Simulation summary

formula & symmetry & method & remark & energy of mixing from MgSiO3 and MgGeO3 in the C2/m structure [meV/atom] \\
\hline
monoclinic Mg₂SiGeO₆ & Cm, #8 & WC & doubtful: it includes the strain energy of another functional's geometry & 11.46 \\